Sr2HfTiO6 in I4/m, -1.5% biaxial strain in the (001) plane; DFT-PBEsol; elastic strain energy: 6.047 meV/atom; average in-plane stress (tensile positive): -4.940 GPa
YLuO3 in P63/mmc, #194, under uniaxial strain of -2.4% in the [0001] direction; MACE-MPA-0 (machine-learned potential); elastic strain energy: 4.575 meV/atom; applied uniaxial stress (σ > 0 for tension): -4.117 GPa
InTe in Fm-3m, #225, under uniaxial strain of -2% in the [001] direction; DFT-PBE (remark: doubtful); elastic strain energy: 3.200 meV/atom
BN, sheet, +1.6% biaxial strain in its plane; DFT-PBEsol; elastic strain energy: 14.02 meV/atom; avg. in-plane σ2D (tension > 0): 5.366 N/m
SiGe3 in P3m1, #156, -1.5% (0001) biaxial strain; MACE-MPA-0 (machine-learned potential); elastic strain energy: 5.695 meV/atom; average in-plane stress (tensile positive): -2.760 GPa
wurtzite ZnTe in P63mc, #186, (0001) in-plane biaxial strain of +1%, no out-of-plane cell relaxation; DFT-PBE; elastic strain energy: 1.701 meV/atom; average in-plane stress (tensile positive): 1.014 GPa
MnFePd6 in Fm-3m, #225, +1.5% (001) biaxial strain; CHGNet 0.3.0 (machine-learned potential); elastic strain energy: 1.641 meV/atom; average in-plane stress (tensile positive): 0.989 GPa
SnSi4Ge5 in Cm, #8, +3.6% (010) biaxial strain; DFT-PBE; elastic strain energy: 27.07 meV/atom; average in-plane stress (tensile positive): 4.843 GPa